Simulation summary

We ran PET-OMAD-S (machine-learned potential) on V₄CuNi₃ (space group Fmm2) (-1.5% equibiaxial strain in (001)) and found that its energy relative to the unstrained structure is 5.469 meV atom⁻¹ and its average in-plane stress (tensile positive) is -5.087 GPa.
When Pt₅PbP (space group P4/mmm) (+2.4% equibiaxial strain in (110)) is calculated with PET-OMat-S (machine-learned potential), the energy relative to the unstrained structure is 16.89 meV atom⁻¹ and the average in-plane stress (tensile positive) is 6.527 GPa.
We ran MACE-MPA-0+D3(BJ) (machine-learned potential) on IrIn₆O₁₂ (space group R-3) (uniaxial strain ε = +0.5% along [0001]) and found that its energy relative to the unstrained structure is 0.146 meV atom⁻¹ and its uniaxial tensile stress (negative in compression) is 0.743 GPa.
When Y₂CoPdC (space group P4/mmm) (+2% equibiaxial strain in (001)) is calculated with SevenNet-0 (machine-learned potential), the energy relative to the unstrained structure is 10.04 meV atom⁻¹ and the average in-plane stress (tensile positive) is 4.362 GPa.
We ran rev-vdW-DF2 on ordered PtS₁.₆Se₀.₄ (space group P-3m1) (uniaxial strain ε = +1% along [1-100]) and found that its energy relative to the unstrained structure is 0.853 meV atom⁻¹ and its uniaxial tensile stress (negative in compression) is 1.483 GPa.
When Sr₃Hg₂P₄ (space group C2/m) (+3% biaxial strain parallel to (010), zero out-of-plane strain) is calculated with PET-OMat-S (machine-learned potential), the energy relative to the unstrained structure is 14.07 meV atom⁻¹ and the average in-plane stress (tensile positive) is 2.752 GPa.
When Li₂CaAg₂As₂ (space group R-3m) (uniaxial strain ε = +1.5% along [0001]) is calculated with PET-MAD-S 1.6 (machine-learned potential), the energy relative to the unstrained structure is 0.995 meV atom⁻¹ and the uniaxial tensile stress (negative in compression) is 1.150 GPa.
We ran PET-OMat-S (machine-learned potential) on Mn2SiGe (space group P21) (+1.6% biaxial strain in the (001) plane, other dimensions held) and found that its energy relative to the unstrained structure is 5.147 meV atom⁻¹ and its average in-plane stress (tensile positive) is 3.921 GPa.
When Ti₂NbMn₃ (space group P4/mmm) (uniaxial strain ε = -2.25% along [001]) is calculated with DFT-r2SCAN, the energy relative to the unstrained structure is 7.108 meV atom⁻¹ and the uniaxial tensile stress (negative in compression) is -7.498 GPa.
We ran SevenNet-l3i5 (machine-learned potential) on perovskite-type Mn4C (space group Pm-3m) (+2.4% uniaxial strain along [001]) and found that its energy relative to the unstrained structure is 5.698 meV atom⁻¹ and its uniaxial tensile stress (negative in compression) is 6.668 GPa.
We ran DFT (LDA) on O1-NiO₂ (+2.25% shear deformation between [11-20] and [1-100]) and found that its energy relative to the unstrained structure is 2.021 meV atom⁻¹ and its τ_shear is 3.178 GPa.
When CH8N4O4Te (space group P-1) (+2% biaxial strain in the (100) plane, other dimensions held) is calculated with rVV10, the energy relative to the unstrained structure is 1.166 meV atom⁻¹ and the average in-plane stress (tensile positive) is 0.944 GPa.
When V₂Ru₄ZnSi (space group P4/nmm) (+4.5% biaxial strain parallel to (100), zero out-of-plane strain) is calculated with MACE-MPA-0 (machine-learned potential), the energy relative to the unstrained structure is 81.94 meV atom⁻¹ and the average in-plane stress (tensile positive) is 18.80 GPa.
When IF₅ (space group Cmc2₁) (+3% equibiaxial strain in (001)) is calculated with rev-vdW-DF2, the energy relative to the unstrained structure is 1.261 meV atom⁻¹ and the average in-plane stress (tensile positive) is 0.387 GPa.
We ran rev-vdW-DF2 on Cd2Al2Se3Te2 (space group P-3m1) (+3% biaxial strain in the (0001) plane) and found that its energy relative to the unstrained structure is 12.99 meV atom⁻¹ and its average in-plane stress (tensile positive) is 2.498 GPa.
We ran DFT-PBEsol on chalcopyrite CdSnAs₂ (uniaxial strain ε = -1% along [100]) and found that its energy relative to the unstrained structure is 0.395 meV atom⁻¹ and its uniaxial tensile stress (negative in compression) is -0.411 GPa.
We ran EAM (force field) on PdCo₂Pt₅Ni₂ (space group P2/m) (uniaxial strain ε = -1% along [100]) and found that its energy relative to the unstrained structure is 0.721 meV atom⁻¹ and its uniaxial tensile stress (negative in compression) is -1.740 GPa.
We ran PET-MAD-S 1.6 (machine-learned potential) on Rb2GeClBr5 (space group I4mm) (+0.8% biaxial strain in the (001) plane) and found that its energy relative to the unstrained structure is 0.203 meV atom⁻¹ and its average in-plane stress (tensile positive) is 0.118 GPa.
When RuAl₂ (space group I4/mmm) (+0.75% equibiaxial strain in (100)) is calculated with DFT-PBEsol, the energy relative to the unstrained structure is 1.509 meV atom⁻¹ and the average in-plane stress (tensile positive) is 2.442 GPa.
We ran MACE-MPA-0 (machine-learned potential) on ordered SnS₀.₅Se₀.₁₂₅Te₀.₃₇₅ (space group C2/m) (uniaxial strain ε = -2% along [001]) and found that its energy relative to the unstrained structure is 1.224 meV atom⁻¹ and its uniaxial tensile stress (negative in compression) is -0.677 GPa.
When Ti2InN (space group P63/mmc) (-1.5% biaxial strain in the (0001) plane) is calculated with PET-OMAD-S (machine-learned potential), the energy relative to the unstrained structure is 4.846 meV atom⁻¹ and the average in-plane stress (tensile positive) is -3.955 GPa.
We ran DFT-r2SCAN on ordered In₀.₈Al₀.₁Ga₀.₁P₀.₆Sb₀.₄ (space group C2) (+3% shear deformation between [100] and [010]) and found that its energy relative to the unstrained structure is 3.004 meV atom⁻¹ and its τ_shear is 1.143 GPa.
When MnFe₂Pt₂Ni₅ (space group P4/mmm) (uniaxial strain ε = +0.5% along [100]) is calculated with CHGNet 0.3.0 (machine-learned potential), the energy relative to the unstrained structure is 0.082 meV atom⁻¹ and the uniaxial tensile stress (negative in compression) is 0.444 GPa.
When Y2GaAlN4 (space group C2/m) (+0.5% uniaxial strain along [010]) is calculated with PET-OMAD-S (machine-learned potential), the energy relative to the unstrained structure is 0.113 meV atom⁻¹ and the uniaxial tensile stress (negative in compression) is 0.644 GPa.
We ran GFN1-xTB (tight binding) on ordered Ga₀.₇₅Al₀.₂₅P₀.₂₅As₀.₇₅ (space group Pmm2) (uniaxial strain ε = +3% along [100]) and found that its energy relative to the unstrained structure is 4.919 meV atom⁻¹ and its uniaxial tensile stress (negative in compression) is 2.274 GPa.
When Zr₈Co₃Cu (space group C222) (+0.5% equibiaxial strain in (010)) is calculated with EAM (force field), the energy relative to the unstrained structure is 0.552 meV atom⁻¹ and the average in-plane stress (tensile positive) is 0.968 GPa.
We ran N12 on ZnGa₂Se₄ (space group Fd-3m) (uniaxial [110] strain of -4.5%, laterally clamped) and found that its energy relative to the unstrained structure is 18.78 meV atom⁻¹ and its uniaxial tensile stress (negative in compression) is -6.064 GPa.
We ran SevenNet-l3i5 (machine-learned potential) on Ni3Si4 (space group C2/m) (-1.2% biaxial strain in the (010) plane) and found that its energy relative to the unstrained structure is 1.957 meV atom⁻¹ and its average in-plane stress (tensile positive) is -2.126 GPa.
When Au₄Cu₃In (space group I4/mmm) (uniaxial strain ε = +1.6% along [100]) is calculated with DFT-r2SCAN (remark: doubtful), the energy relative to the unstrained structure is -0.277 meV atom⁻¹.
We ran PET-OMat-S (machine-learned potential) on Heusler MnCo₂Si (-2% equibiaxial strain in (111)) and found that its energy relative to the unstrained structure is 13.37 meV atom⁻¹ and its average in-plane stress (tensile positive) is -9.796 GPa.
We ran PET-OMat-S (machine-learned potential) on MoRh (space group P4/mmm) (-2.4% biaxial strain in the (001) plane) and found that its energy relative to the unstrained structure is 25.38 meV atom⁻¹ and its average in-plane stress (tensile positive) is -11.74 GPa.
When InGa₆P₃As₄ (space group R3m) (+2% equibiaxial strain in (0001)) is calculated with DFT-PBEsol, the energy relative to the unstrained structure is 8.352 meV atom⁻¹ and the average in-plane stress (tensile positive) is 3.016 GPa.